DFT results

DFT (PBEsol) predicts that the band of the Si-O stretch of OH bonded to Si (mixed with the motion of the slab's own bonds; the lower in wavenumber of 2 such; one mode per cell) at the reacting site before the step O-HfCl3* + H2O2 → O-HfCl2(OOH)* + HCl (earlier: HfCl4 binds at O-H and loses Cl as HCl) on α-cristobalite SiO2(101) with 4.9 single silanols per nm² (1.6 nm² cell) (remark: not checked against measurements; rough, from few k-points) has an IIR per cell (in-plane, x + y) of 31 km/mol.